Computed values

Zr2MnCoSe2 (space group R3m, rhombohedral), -3% biaxial strain in the (0001) plane; PBE; strain-induced change in total energy: 21.01 meV per atom; mean in-plane stress σ∥ (positive = tensile): -6.639 GPa
ordered BaZr0.5Ti0.5O3 (space group P4/mmm, tetragonal), -1.2% uniaxial strain along [110]; PBE; strain-induced change in total energy: 1.622 meV per atom; uniaxial tensile stress (negative in compression): -2.970 GPa
Sc2Ge2Te5 (space group P-3m1, trigonal), -1.6% biaxial strain in the (0001) plane; HSE06; calculated min. direct gap: 1.059 eV
CdI2-type nickel ditelluride, +1.5% biaxial strain in the (10-10) plane, other dimensions held; LDA; wavenumber of the lowest-lying optical phonon at the Brillouin zone centre (negative if imaginary): 83.23 cm-1